Simulation summary

β-PbTeO3, O self-interstitial, optimal growth conditions for forming the defect by r2SCAN with HSE06 band edges (remark: further charges may be stable) => formation energy with Fermi level at valence band top (charge +2) -0.36 eV, formation energy with Fermi level at valence band top (charge +1) 0.38 eV, formation energy with Fermi level at valence band top (charge 0) 0.95 eV, formation energy with Fermi level at valence band top (charge -1) 3.50 eV, formation energy with Fermi level at valence band top (charge -2) 5.59 eV
Ba3Y2O6(103) surface in I4/mmm, top layer Ba, then 2 O by DFT-r2SCAN => outer atoms move out from slab middle (Ba) -0.22 Å
diamond-cubic Ge in Fd-3m, (111) surface, ending in Ge over Ge by DFT-r2SCAN => surface energy 1.4 J/m² [observed: surface energy = 1.06 J/m² ((111) face, specific surface energy of cleavage plane, near liquid nitrogen temperature)]
HgCd2Se3 in Cc, neutral Se vacancy, 4a site (0.37, 0.42, 0.12), Se-rich conditions by r2SCAN+rVV10 => formation energy 2.0 eV
AlN, pair made of Mg replacing Al and Ca replacing Al by DFT-HSE06 => binding energy (positive if they attract) (Fermi level at the valence band's top) 0.43 eV, binding energy (positive if they attract) (Fermi level at mid-gap) -0.60 eV, binding energy (positive if they attract) (Fermi level at the conduction band's bottom) -0.60 eV, binding energy (positive if they attract) (between neutral defects) 0.53 eV
A-La2O3, O vacancy, Wyckoff position 2d (1/3, 2/3, 0.65), most favorable growth conditions for the defect by r2SCAN with HSE06 band edges (remark: further charges may be stable) => formation energy with Fermi level in mid gap -2.14 eV
AgHg2BS4 in Pmn21, (010) surface, ending in S over Ag by DFT-r2SCAN => surface energy 0.3 J/m²
monoclinic ZrO2, migration of the Pd interstitial, charge state +2 by RPA+ on r2SCAN's orbitals (remark: this method missed its lab check) => migration barrier (within the (1 0 0) plane) 3.62 eV
Ni0.25Mg1.75V2O7 in P21/c, randomly substituted solid solution by r2SCAN+U => volume 12 Å³ per atom
Bi2OS2(150) surface in Cmc21, top layer a half layer of O2S2, then Bi, from the bulk band edges by DFT-HSE06 => ionization potential 5.5 eV
Ca5MgZn2(001) surface in I4/mcm, top layer a half layer of Mg, then 2 Ca by DFT-r2SCAN => outer atoms move out from slab middle (Mg) -0.28 Å
Cd2P6O17 in P21/c, interstitial Cd, in the growth that favours it most by r2SCAN with HSE06 band edges (remark: further charges may be stable; By its imaginary polar vibration the perfect crystal would distort at 0 K, and these numbers are for the undistorted form) => formation energy with Fermi level at valence band top (charge +2) -4.42 eV, formation energy with Fermi level at valence band top (charge +1) -0.37 eV, formation energy with Fermi level at valence band top (charge 0) 3.67 eV
SrRuO3 in R-3c, (10-11) surface, ending in half a plane of Ru over O by DFT-r2SCAN => work function 3.9 eV [observed: SrRuO3 (Pnma): work function = 5.3 eV (approximate value)]
SrMgF4 in Cmc21, F vacancy, Wyckoff position 4a (0, 0.47, 0.39) by r2SCAN with HSE06 band edges => emission width at 300 K (hole capture at charge 0) 0.92 eV
RhSbS in P213, (210) surface, ending in S over S and 2 Rh by DFT-r2SCAN => work function 5.0 eV
Ba3MgPtO6(11-20) surface in R-3c, top layer 2 Ba, then 2 O by DFT-r2SCAN => surface energy 0.9 J/m²
CaZn2F6 in P-31m, (10-11) surface, ending in F over F and Zn by DFT-r2SCAN => filled surface states above valence top 0.35 eV, tensile surface stress averaged over directions 0.7 N/m
MgRh3 in Imm2, (010) surface, ending in 2 Rh over MgRh by DFT-r2SCAN => work function 5.2 eV
BiWO2 in R-3m by r2SCAN+U => net magnetic moment 0.0 μB per atom
3R-WSe2 in R3m, Nb replacing W by DFT-HSE06 => transition level above valence band (0/-1) 0.09 eV, transition level below conduction band (0/-1) 1.45 eV
Li3SbO4 in P2/c, N replacing O, Wyckoff position 4g (0.28, 0.4, 0.51) by r2SCAN with HSE06 band edges => emission width at 300 K (electron capture at charge 0) 0.74 eV
LaRh(001) surface in Cmcm, top layer a half layer of LaRh, then LaRh by DFT-r2SCAN => surface energy 1.2 J/m²
CdMn2Cl6 in C2/m by DFT-HSE06 => calculated layer band gap 4.94 eV
AgCuZnGeTe4(110) surface in I-4, top layer a half layer of Te, then ZnGe and, on the other side, top layer a half layer of Te, then AgCuTe2 by r2SCAN+rVV10 => mean surface energy 0.55 J/m², mean tensile surface stress averaged over directions 0.5 N/m